Computed values

Formula & Space group & System & lab value & Functional & Remark & Result \\
\hline
ZnCd3Se4 & Cm, No. 8 & - & - & PW91 & - & average electron effective mass 0.06 m₀ \\
CrSi & P213, No. 198 & +3% biaxial strain in the (001) plane, other dimensions held & unstrained CrSi (P213): band gap = 0 eV (metallic, no gap) & DFT-PBEsol & - & computed VBM–CBM gap 0.00 eV \\
Ni2PAsS2 & P21, No. 4 & +2% biaxial strain in the (001) plane, other dimensions held & - & DFT-PBE & - & mean distance to the closest neighbouring atom 2.271 Å; min. As–1NN distance 2.318 Å; distance from As to its farthest first-shell neighbor 2.429 Å \\
ZrTa6C7 & Immm, No. 71 & - & - & r2SCAN+rVV10 & - & density of states N(E) averaged over approximately EF ± 0.4 eV 0.289 states/eV per atom \\
Ga3InSeS3 & P3m1, No. 156 & +0.8% biaxial strain in the (0001) plane & - & GW (G0W0@PBE) & - & computed Eg^dir 1.828 eV \\
P2S3 & Pnma, No. 62 & - & P2S3 (phase not stated): formation enthalpy = -19.2 kcal/mol, or -0.167 eV/atom (298 K) & PBE+D3(BJ) & - & formation energy from the elements -0.14 eV per atom \\
Hf2CN & R-3m, No. 166 & +1% biaxial strain in the (0001) plane & - & MACE-MPA-0 (machine-learned potential) & - & strain energy per atom 4.220 meV per atom; average in-plane stress (tensile positive) 5.509 GPa \\
TiAl2PbO6 & I-42m, No. 121 & at 20 GPa & - & DFT-PBE & - & unit cell dimension a 5.076 Å; unit-cell parameter c 7.335 Å; ρ_calc 7.118 g/cm3; mean distance to the closest neighbouring atom 1.938 Å; min. O–1NN distance 1.834 Å; distance from O to its farthest first-shell neighbor 1.982 Å \\
YGa2InN4 & P-42m, No. 111 & - & - & SevenNet-0 (machine-learned potential) & without LO-TO splitting & highest phonon wavenumber at q = 0 (without LO–TO splitting) 571 cm^-1 \\
HgNaAs3O6 & R3, No. 146 & - & - & MACE-MPA-0 (machine-learned potential) & - & cell volume per atom 19.0 Å^3/atom \\
AgNa2SbBr6 & Fm-3m, No. 225 & - & - & SevenNet-l3i5 (machine-learned potential) & - & lowest Γ-point phonon frequency excluding acoustic modes (imaginary reported as negative) -81.53 cm^-1 \\
Pt2Si3 & P63/mmc & - & - & DFT-PBEsol & - & density of states N(E) averaged over approximately EF ± 0.2 eV 0.308 states/eV per atom \\